## aluminum vacancy with incorporated hydrogen near the interface between amorphous Al2O3 and the amorphous InGaZnO4 beneath it, 1.8 Å deep in a-Al2O3, measured from interface 1
HSE results
remark: one site in one model; includes a wider rearrangement of the stack; the passivant doesn't stay bonded at the defect; its depth differs with its charge; not checked against measurements
binding energy Eb referenced to an isolated H atom, positive for a bound state, for the Fermi level at the middle of the amorphous InGaZnO4 band gap: 5.15 eV

## an O vacancy with added H near the interface of amorphous ZrO2 on amorphous Al2O3, 0.6 Å into the amorphous ZrO2 from interface 1
HISS results
remark: one site in one model; a lower structure may be missing; the passivant doesn't stay bonded at the defect; a nearby site is lower; a lower state of another sort isn't counted; includes a wider rearrangement of the stack; its depth differs with its charge; not checked against measurements
H binding energy with EF at the valence band edge of a-ZrO2 (free-atom reference, positive = bound): 5.81 eV
binding energy Eb referenced to an isolated H atom, positive for a bound state, for the Fermi level at the middle of the amorphous ZrO2 band gap: 2.88 eV

## near-interface N–H complex (N on the Si site) in Si4O5N2/Si(001), located in Si, interface 1 at a distance of 2.1 Å
HISS results
remark: one site in one model; includes a wider rearrangement of the stack; the passivant doesn't stay bonded at the defect; not checked against measurements
detachment energy of hydrogen as a free atom, with the charge state staying at +1: 1.71 eV
detachment energy of hydrogen as a free atom, with the charge state staying at 0: 3.57 eV
E_bind (isolated H atom reference, EF = E_VBM(Si), > 0 if bound): 2.43 eV
H binding energy with respect to the isolated atom, Fermi energy at the centre of the Si band gap (positive if binding is favourable): 3.13 eV
hydrogen binding energy referenced to the free atom for a Fermi level at the silicon conduction band edge (positive when bound): 3.57 eV

## N on C's site with added H near the interface of nitrided SiO2 on the polar faces of 4H-SiC, 3.8 Å inside 4H-SiC at interface 1 with nitrided SiO2 (Si face, (0001))
r²SCAN results
remark: one site in one model; its depth differs with its charge; not checked against measurements
detachment energy of hydrogen as a free atom, with the charge state staying at +1: -0.15 eV
binding energy relative to an isolated H atom (positive if bound) with the Fermi level at the 4H-SiC valence band maximum: 1.03 eV

## O-vacancy–H complex near the SiO2/Si0.75Ge0.25(001) interface (Si0.75Ge0.25 strained to Si), 1.8 Å deep in a-SiO2, measured from interface 1
HISS results
remark: one site in one model; its depth differs with its charge; not checked against measurements
detachment energy of hydrogen as a free atom, with the charge state staying at 0: 1.81 eV
binding energy relative to an isolated H atom with the Fermi level at midgap of Si0.75Ge0.25 (positive = bound): 1.81 eV
binding energy with respect to free atomic hydrogen for a Fermi level at the Si0.75Ge0.25 conduction-band edge (positive means favourable): 1.86 eV

## an O vacancy with added H near the interface of monoclinic HfO2(001) on amorphous SiO2, 1.5 Å into the monoclinic HfO2 from interface 1
HSE results
remark: one site in one model; the defect moves or rebonds away from this site; its rebonding leaves an atom further out short of a bond; not checked against measurements
detachment energy of hydrogen as a free atom, with the charge state staying at 0: 2.02 eV

## W on Ga's site with added H near the interface of amorphous SiO2 on amorphous InGaZnO4, 0.3 Å into the amorphous InGaZnO4 from interface 1
HISS results
remark: one site in one model; the passivant doesn't stay bonded at the defect; an unsure charge correction; its depth differs with its charge; not checked against measurements
H binding energy with EF at the valence band edge of a-InGaZnO4 (free-atom reference, positive = bound): 5.93 eV
binding energy Eb referenced to an isolated H atom, positive for a bound state, for the Fermi level at the middle of the amorphous InGaZnO4 band gap: 4.16 eV

## C on Ga's site with added H near the interface of SiO2 on the polar faces of GaN, 3.7 Å deep in GaN, interface 1, Ga-face (0001) GaN/SiO2
HISS results
remark: one site in one model; the passivant doesn't stay bonded at the defect; not checked against measurements
detachment energy of hydrogen as a free atom, with the charge state staying at +2: 4.40 eV
detachment energy of hydrogen as a free atom, with the charge state staying at +1: 2.75 eV
E_bind(H) (relative to the isolated atom, εF at the VBM of GaN, positive if exothermic): 4.40 eV
binding energy relative to an isolated H atom with the Fermi level at midgap of GaN (positive = bound): 3.17 eV